| Compound | System | Method | Remark | ¹⁷O quadrupole coupling C_Q (eQV_zz/h) [MHz] |
|---|---|---|---|---|
| amorphous InGaZnO4 cooled from the melt at 270 K/ps | O atom (bonded to 1 In, 1 Ga and 1 Zn at 1.91 to 2.08 Å), defect-free, melt-quenched sample 5 | LAK on r2SCAN geometries | such values missed their lab check; a learned potential made the glass | -3.33 |